Simulation summary

Formula & Symmetry & System & Method & Remark & Result \\
\hline
SnAg$_{2}$BeTe$_{4}$ & I$\bar{4}$2m & Cu on the Ag site ($\mathrm{Cu_{Ag}}$), 1 in 8 & DFT-r2SCAN & - & substitution energy -0.04 eV \\
BaMo3Te3 & P63/m & - & DFT-PBEsol & - & bulk modulus 57 GPa \\
HfZrGa6 & P4/mmm & Al substituting for Ga (next to 8 Ga and 4 Hf), 1 in 24 & r2SCAN+rVV10 & - & substitution energy -0.03 eV \\
Mg4ScZn5 & P4/mmm & (110) surface, 4.6 Å film & DFT-PBEsol & doubtful: the cells may differ in a second way, such as a distortion that only some of them made, so their differences needn't come from the stated change & density of states within about 0.2 eV of the Fermi level 0.446 states/eV per atom \\
AuCuF$_6$ & No. 14 & - & OFR2 & doubtful: it includes the strain energy of another functional's geometry & formation energy -1.17 eV per atom \\
LiCaAlN$_2$ & No. 14 & Ca-site Bi, 1-in-8 replacement & AM05 & - & net spin moment of the cell 0.998 μB; largest spin moment on one atom 0.266 μB \\
Y$_2$IrGa$_3$ & No. 194 & (10$\bar{1}$0) facet, slab thickness = 4.7 Å & DFT-HSE06 & - & calculated band gap 0.00 eV \\
MoPd6Zn & P4/mmm & neutral Mo-on-Zn antisite, 32-atom cell & DFT-r2SCAN & - & mean outward shift of the defect site's first shell of neighbours -0.026 Å; largest shift of a host atom 0.043 Å \\
SrRuIrGa$_2$ & No. 119 & - & DFT-HSE06 & doubtful: it includes the strain energy of another functional's geometry & formation energy -0.44 eV per atom \\
CuBiS$_2$ & No. 43 & (100) facet, slab thickness = 7.6 Å & MACE-MPA-0 (machine-learned potential) & - & surface energy 0.10 J/m² \\
CrCo$_5$ & - & film with its surfaces parallel to the (100) planes, around 7 Å thick, {110} surface in the parent cubic setting & DFT-PBEsol & doubtful & density of states within about 0.2 eV of the Fermi level 1.345 states/eV per atom; spin polarisation near the Fermi level -46.81 %; largest spin moment on one atom 1.447 μB \\
Mg$_2$TeCl$_2$ & No. 166 & Te-site Bi, 1-in-7 replacement & sX-LDA & doubtful: a missing or small moment may come from starting with too little spin, or none & calculated widest gap near the Fermi level 0.900 eV; net spin moment of the cell 0.000 μB; largest spin moment on one atom 0.000 μB \\
BaReF6 & R-3m & (11-20) surface, 3.7 Å film & HISS & - & calculated band gap 5.03 eV \\
V$_3$Pd$_2$ & No. 139 & neutral Pd monovacancy, vanadium-rich, 25 atoms/cell & SevenNet-0 (machine-learned potential) & - & formation energy 1.35 eV \\
CaO$_2$ & No. 15 & - & DD-r2SCANH & - & calculated widest gap near the Fermi level 7.148 eV; calculated gap between filled and empty levels 7.148 eV \\
RuI$_3$ & No. 162 & neutral I monovacancy, iodine-rich, 24 atoms/cell & rVV10 & doubtful: the reference from which the result counts may be unsound & formation energy 2.35 eV \\
SrMgAgZn & R3m & (11-20) surface, 7.0 Å film & DFT-PBEsol & - & surface energy 0.76 J/m² \\
Pd$_4$Au$_5$ & No. 71 & (010) facet, slab thickness = 8.5 Å & DFT (LDA) & doubtful: it includes the strain energy of another functional's geometry & surface energy 2.11 J/m² \\
cubic double perovskite Ba$_2$ZnWO$_6$ & - & W-site Ta, 1-in-4 replacement & DFT-r2SCAN & doubtful & net spin moment of the cell 1 μB \\
ScZrPd$_6$ & No. 123 & - & DFT-r2SCAN & doubtful: the average over energy may be far from the value at the Fermi level itself, and can even change the other way & density of states within about 0.4 eV of the Fermi level 0.289 states/eV per atom \\
ordered Sc$_2$Ga$_{0.5}$Al$_{0.5}$N & No. 187 & (11$\bar{2}$0) facet, slab thickness = 4.8 Å & DFT-PBEsol & - & calculated band gap 0.00 eV \\
ScFeIrRh & F-43m & (110) surface, 6.5 Å film & DFT-PBEsol & - & surface energy 1.93 J/m² \\
Ta$_5$W$_4$Pt & No. 123 & - & DFT (LDA) & doubtful: it includes the strain energy of another functional's geometry & formation energy -0.17 eV per atom \\
Hf2Zr4CN5 & Pmmm & neutral Zr vacancy (site 1 of 3), 48-atom cell & rev-vdW-DF2 & - & density of states within about 0.4 eV of the Fermi level 0.282 states/eV per atom \\
PdAuSn$_4$ & No. 123 & Sn-site Cd, 12.5% Cd-doped & DFT-r2SCAN & - & lattice constant a 4.627 Å; lattice constant c 6.582 Å; mean distance from the doped site to its 10 nearest neighbours 3.103 Å; change in volume per atom -1.872 % \\
L12 TiIr3 & Pm-3m & Pd substituting for Ir, 1 in 24 & DFT-PBEsol & - & substitution energy 0.27 eV \\
Ge$_3$S$_2$Se & No. 11 & S-site Cl (site 2 of 2), 1-in-8 replacement & MS0 & doubtful: it includes the strain energy of another functional's geometry & substitution energy 0.30 eV \\
Cs$_5$AuBr$_4$ & No. 139 & - & HSE12 & - & calculated band gap 3.47 eV \\
ordered W$_{1.5}$Mo$_{1.5}$Al & No. 155 & - & DFT-r2SCAN & - & formation energy -0.17 eV per atom \\
HfMoSi$_4$ & No. 123 & - & MACE-MPA-0 (machine-learned potential) & - & formation energy -0.46 eV per atom \\
AlHfNbO$_6$ & No. 102 & (100) facet, slab thickness = 4.7 Å & rMS-RPBEl & - & ionization energy 7.46 eV \\
Co$_2$Ni$_3$Cu & No. 164 & - & DFT-r2SCAN & - & density of states within about 0.4 eV of the Fermi level 0.941 states/eV per atom; spin polarisation near the Fermi level -69.89 %; largest spin moment on one atom 1.978 μB \\